Computed values

transition-state theory on rev-vdW-DF2//r2SCAN+rVV10 (no better than guessing on published processes) predicts that the initial uptake of Mo(CO)6 after the inhibitor butanal (100 Pa; a layer with a one-molecule gap in each cell wherever it stays) on clean Mo(110) vs. a-Si3N4, σ(NH2) = 4.3 nm⁻², σ(NH) = 4.3 nm⁻² (precursor at 10 Pa) (remark: this method missed its lab check on sticking probabilities; first steps on ideal surfaces, not a film's selectivity; one patch of a glass that a learned potential made; the slab has a lower form; this approach missed its lab check on selectivity) has a log10 of the uptake rate ratio of Mo(110) to Si3N4 at 150 °C of -13.4, a log10 of the uptake rate ratio of Mo(110) to Si3N4 at 250 °C of -11.4 and a log10 of the uptake rate ratio of Mo(110) to Si3N4 at 350 °C of -10.1.